Simulation summary

| Crystal | Space group | Case | Theory | Remark | Result |
|---|---|---|---|---|---|
| beta-Si3N4 | - | point defect Re(Si), net spin moment: 1 μB for charge +2, 2 μB for charge +1 | r2SCAN | such values missed their lab check | relaxation energy (charge +2, from the geometry of charge +1) 0.69 eV; Huang Rhys factor (charge +2, from the geometry of charge +1) 16; effective phonon energy (charge +2, along the +2/+1 configuration coordinate) 33 meV; relaxation energy (charge +1, from the geometry of charge +2) 0.72 eV; Huang Rhys factor (charge +1, from the geometry of charge +2) 16; effective phonon energy (charge +1, along the +2/+1 configuration coordinate) 35 meV |
| InGaZnO4 | P2/m | Ir on Ga's site, with its cations ordered, net spin 1 μB at charge +3 and 0 μB at charge +2 | DD-r2SCAN | such values missed their lab check | relaxation energy (charge +3, from the geometry of charge +2) 0.82 eV; Huang Rhys factor (charge +3, from the geometry of charge +2) 20; effective phonon energy (charge +3, along the +3/+2 configuration coordinate) 33 meV; relaxation energy (charge +2, from the geometry of charge +3) 0.91 eV; Huang Rhys factor (charge +2, from the geometry of charge +3) 23; effective phonon energy (charge +2, along the +3/+2 configuration coordinate) 34 meV |
| quartz (SiO2) | P3221 | point defect Ir(i), overall spin moment 0 μB when the defect charge is -1, 1 μB when it is -2, metastable arrangement when it is -1 | DD-r2SCAN | such values missed their lab check | relaxation energy (charge -1, from the geometry of charge -2) 1.47 eV; Huang Rhys factor (charge -1, from the geometry of charge -2) 59; effective phonon energy (charge -1, along the -1/-2 configuration coordinate) 20 meV; relaxation energy (charge -2, from the geometry of charge -1) 1.73 eV; Huang Rhys factor (charge -2, from the geometry of charge -1) 70; effective phonon energy (charge -2, along the -1/-2 configuration coordinate) 21 meV |
| Si | - | Vac(Si)-Li(i) complex, net spin moment: 3 μB for charge 0, 2 μB for charge -1 | DD-r2SCAN | the spin is unsure; such values missed their lab check | relaxation energy (charge 0, from the geometry of charge -1) 0.16 eV; Huang Rhys factor (charge 0, from the geometry of charge -1) 10; effective phonon energy (charge 0, along the 0/-1 configuration coordinate) 15 meV; relaxation energy (charge -1, from the geometry of charge 0) 0.17 eV; Huang Rhys factor (charge -1, from the geometry of charge 0) 9.6; effective phonon energy (charge -1, along the 0/-1 configuration coordinate) 18 meV |
| monoclinic HfO2 | - | point defect F(i), overall spin moment 2 μB when the defect charge is +1, 1 μB when it is 0, metastable arrangement when it is 0 | HSE06 | the same atoms are lower as another defect; from an extrapolated curve; such values missed their lab check | relaxation energy (charge +1, from the geometry of charge 0) 1.35 eV; Huang Rhys factor (charge +1, from the geometry of charge 0) 43 |
| GaN | - | Si(Ga)-Vac(N) complex, overall spin moment 1 μB when the defect charge is +3, 0 μB when it is +2, metastable arrangement when it is +3 | DD-r2SCAN | one charge is never the lowest (negative U); the pair isn't bound at some charges; such values missed their lab check | relaxation energy (charge +3, from the geometry of charge +2) 0.85 eV; Huang Rhys factor (charge +3, from the geometry of charge +2) 30; effective phonon energy (charge +3, along the +3/+2 configuration coordinate) 25 meV; relaxation energy (charge +2, from the geometry of charge +3) 0.96 eV; Huang Rhys factor (charge +2, from the geometry of charge +3) 30; effective phonon energy (charge +2, along the +3/+2 configuration coordinate) 29 meV |
| 4H-SiC | - | point defect O(C), h configuration on the C sublattice, M(q = +2) = 0 μ_B, M(q = +1) = 1 μ_B | r2SCAN | such values missed their lab check | relaxation energy (charge +2, from the geometry of charge +1) 0.66 eV; Huang Rhys factor (charge +2, from the geometry of charge +1) 16; effective phonon energy (charge +2, along the +2/+1 configuration coordinate) 37 meV; relaxation energy (charge +1, from the geometry of charge +2) 0.39 eV; Huang Rhys factor (charge +1, from the geometry of charge +2) 8.5; effective phonon energy (charge +1, along the +2/+1 configuration coordinate) 39 meV |
| baddeleyite (ZrO2) | - | point defect S(O), O site with 3 Zr ligands, mean bond length 2.09 Å, net spin moment 0 μB when the charge is +2 and 1 μB when it is +1 | r2SCAN | it has rearranged away from the named sites; one charge is never the lowest (negative U); such values missed their lab check | relaxation energy (charge +2, from the geometry of charge +1) 2.03 eV; Huang Rhys factor (charge +2, from the geometry of charge +1) 36; effective phonon energy (charge +2, along the +2/+1 configuration coordinate) 53 meV; relaxation energy (charge +1, from the geometry of charge +2) 2.00 eV; Huang Rhys factor (charge +1, from the geometry of charge +2) 69; effective phonon energy (charge +1, along the +2/+1 configuration coordinate) 26 meV |
| beta-Ga2O3 | - | point defect C(i), overall spin moment 1 μB when the defect charge is +1, 0 μB when it is 0, metastable arrangement when it is +1 | DD-r2SCAN | one charge is never the lowest (negative U); such values missed their lab check | relaxation energy (charge +1, from the geometry of charge 0) 1.30 eV; Huang Rhys factor (charge +1, from the geometry of charge 0) 30; effective phonon energy (charge +1, along the +1/0 configuration coordinate) 38 meV; relaxation energy (charge 0, from the geometry of charge +1) 1.41 eV; Huang Rhys factor (charge 0, from the geometry of charge +1) 30; effective phonon energy (charge 0, along the +1/0 configuration coordinate) 42 meV |